{"compound": "ordered YIn0.8Al0.2", "space_group": "P4/mmm, no. 123", "method": "DFT-r2SCAN", "σ_abs/V for a small spherical nanoparticle in water at λ = 400–700 nm [μm²/μm³]": 14, "σ_abs/V for a small spherical nanoparticle in water at λ = 700–1350 nm [μm²/μm³]": 3.6}
{"compound": "GaAu6Mg2", "space_group": "P4_2/mnm, no. 136", "method": "DFT-r2SCAN", "σ_abs/V for a small spherical nanoparticle in water at λ = 400–700 nm [μm²/μm³]": 18, "σ_abs/V for a small spherical nanoparticle in water at λ = 700–1350 nm [μm²/μm³]": 2.0}